According to EOM-CCSD, BaO (P6<sub>3</sub>/mmc, #194) has a mean energy of the F centre's absorption band by EOM-CCSD of 2.53 eV, a photon energy of the lowest part of the F centre's band by EOM-CCSD of 2.21 eV and a splitting of the F centre's band by EOM-CCSD of 0.98 eV.
According to EOM-CCSD, KNa<sub>2</sub>Mg<sub>2</sub>F<sub>7</sub> (I4/mmm, #139) has a mean energy of the F centre's absorption band by EOM-CCSD of 3.99 eV, a photon energy of the lowest part of the F centre's band by EOM-CCSD of 3.66 eV and a splitting of the F centre's band by EOM-CCSD of 0.99 eV.
At the EOM-CCSD level, Rb2CaF4 (I4/mmm) shows a mean energy of the F centre's absorption band by EOM-CCSD of 3.21 eV, a photon energy of the lowest part of the F centre's band by EOM-CCSD of 2.95 eV and a splitting of the F centre's band by EOM-CCSD of 0.77 eV.
At the EOM-CCSD level, Rb4MgBr6 (R-3c) shows a mean energy of the F centre's absorption band by EOM-CCSD of 2.71 eV, a photon energy of the lowest part of the F centre's band by EOM-CCSD of 2.27 eV and a splitting of the F centre's band by EOM-CCSD of 0.80 eV.